Q: What does r2SCAN + T-matrix and Boltzmann transport give for an aluminum interstitial in diamond cubic silicon (defects of charge +1, ignoring scattering from mobile carriers) (remark: this method missed its lab check on dopants that give free carriers)?
A: The lattice thermal conductivity at 300 K for a defect concentration of 1 × 10¹⁷ cm⁻³ is 165 W/m-K, the κ_lat(300 K) at a defect concentration of 1×10¹⁸ cm⁻³ is 163 W/m-K, the kL (300 K, defect conc. 1e19 cm⁻³) is 152 W/m-K, the κL at 300 K with 1 × 10²⁰ defects/cm³ is 107 W/m-K and the κL at 300 K with 1 × 10²¹ defects/cm³ is 51.4 W/m-K.

Q: What does r2SCAN give for an added O atom (bonded to 4 Ti at 1.89 to 1.91 Å; 3.2 Å into the electrode from the electrode's outer plane against the amorphous HfO2) at interstitial O (3.2 Å into the electrode from the electrode's outer plane against the amorphous HfO2) in a stack of amorphous HfO2 and amorphous SiO2 between TiN(001) electrodes with 1.7 more O per nm² (remark: one small model of the interface)?
A: The ground-state atoms-in-molecules (AIM) charge on O is -1.15 e.

Task: estimate the LDA result for wurtzite ZnO doped with In (4.17% of cation sites), charge-compensated by cation vacancies (2.08% of cation sites) (zero stress, one Zn45In2O48 special quasirandom structure (SQS)) (remark: not checked against measurements; the gap is narrow, which makes responses unsure).
Answer: longitudinal acoustic velocity along c (open circuit) 5.98 km/s

Q: What does r2SCAN ΔSCF on r2SCAN+rVV10 geometries give for a surface Ga atom (bonded to 5 O, and to Cl of the adsorbate; 1.8 Å below the adsorbate-free surface's top heavy atom) beside intact adsorbed MoO2Cl2 on amorphous InGaZnO4 with 6.9 OH groups/nm² (adsorbed at an areal density of 0.86/nm²) (remark: its lab check passed, but had no case like this; one small patch, and a learned potential made the glass; the surface is metastable, as it has a lower form; partly dissociated, with a bond stretched by over 18%; at best metastable, as a reacted form is lower; a bond of the surface opens)?
A: The Ga 2p3/2 core-level shift with respect to the substrate line is 0.76 eV, the initial-state Ga 2p3/2 chemical shift referenced to the substrate signal is 0.49 eV and the final-state contribution to the Ga 2p3/2 core-level shift relative to the substrate peak is 0.27 eV.

Q: What does transition-state theory on r2SCAN+rVV10 give for HfCl4 adsorbed on a full inhibitor layer of iodoethane (bound by EtI → C2H5* + I*; 1.7 per nm²) on amorphous HfO2 with 6.7 OH/nm² (1.19 nm² supercell) (remark: not checked against measurements; one patch of a glass that a learned potential made; with estimated vibrations)?
A: The molecular desorption activation energy from the local Arrhenius slope at 250 °C is 1.73 eV, the log10 of the prefactor of molecular desorption in s⁻¹ at 250 °C is 18.2, the 150 °C rate constant for desorption as the intact molecule, as log10(k/s⁻¹) is -2.4, the 250 °C rate constant for desorption as the intact molecule, as log10(k/s⁻¹) is 1.6 and the 350 °C rate constant for desorption as the intact molecule, as log10(k/s⁻¹) is 4.2.

Q: What does HSE06 (partly with r2SCAN force constants) + T-matrix and Boltzmann transport give for a tungsten-for-boron substitution in c-boron nitride (q = +1, S = 2/2, without phonon–carrier scattering, n_def = 1×10²⁰ cm⁻³) (remark: the same calculation in r2SCAN missed its lab check on dopants that give free carriers; leaves out scattering by the defect's spin or reorientation; from a small supercell, whose images affect the defect strongly)?
A: The LTC at 300 K with the defect modelled solely by its mass difference ΔM is 333 W/m-K.

Task: estimate the optB88-vdW//PBE0-D3(BJ) result for the gas-phase reaction AlH2(N(CH3)2) → AlH3 + CH3NCH2 (remark: the same calculation in ωB97M-V missed its lab check).
Answer: ΔrH(298 K) 182.7 kJ mol⁻¹

Task: estimate the ωB97X-D3(BJ) result for gaseous RuOF4 (name: tetrafluorooxoruthenium).
Answer: Ru–O separation 1.581 Å, r(Ru-F) (center to ligand) 1.829 Å, smallest ∠(F–Ru–F) 83 degrees, largest fluorine–ruthenium–fluorine bond angle 140 degrees and angle F-Ru-O 110 degrees

Q: What does RPBE ΔSCF on r2SCAN+rVV10 geometries give for a surface N atom (bonded to H and 3 Ti, and to Hf of the adsorbate; 0.1 Å above the adsorbate-free surface's top heavy atom; one of 2 alike) beside the adsorbed product of the step N-H* + Hf(NMe2)4 → N-Hf(NMe2)3* + HNMe2 on TiN(111), with a full layer of NH in the places of the next N (coverage 1.08 per nm²) (remark: its lab check passed, but had no case like this; an idealized termination; the product may have lower forms)?
A: The binding energy of the N 1s photoemission line (zero at the Fermi level, calibrated using one measured line) is 396.88 eV and the N 1s core-level shift with respect to the substrate line is -0.34 eV.

Q: What does r2SCAN+rVV10 give for the reaction [C4H9O3P]H* + RuO4 → [C4H9O3P]ORuO2(OH)* at a full inhibitor layer of butylphosphonic acid (bound by BuPO3H2 + OH* → PC4H10O3* + H2O; 0.7 per nm²) on methylated amorphous SiO2 as a model for SiOCH, with 2.8 Si–CH3 nm⁻² and 1.4 OH nm⁻² (1.45 nm² supercell) (remark: one patch of a glass that a learned potential made; the slab may have a lower form)?
A: The transition-state Bader charge of the reacting C atom is -0.09 e and the transition-state Bader charge of the reacting H atom is 0.37 e.

Task: estimate the r2SCAN+SOC result for MgCu2-type LaAl2 (crystal structure from r2SCAN).
Answer: Sharvin conductance per unit area through the (001) plane 0.452 ×10¹⁵ S/m², Sharvin conductance per unit area through the (110) plane 0.445 ×10¹⁵ S/m² and Sharvin conductance per unit area through the (111) plane 0.452 ×10¹⁵ S/m²

Task: estimate the r2SCAN result for N_O in amorphous In-Zn oxide (In:Zn = 2:1) (In–O bond distances of 2.04, 2.05 and 2.11 Å at this oxygen site before the defect is introduced) (remark: a learned potential made the glass; not checked against measurements, and a related check on crystals missed; the RPA puts such levels lower in energy; one site in one model; includes a lasting rearrangement of the glass).
Answer: (-/+) CTL below the CBM 0.24 eV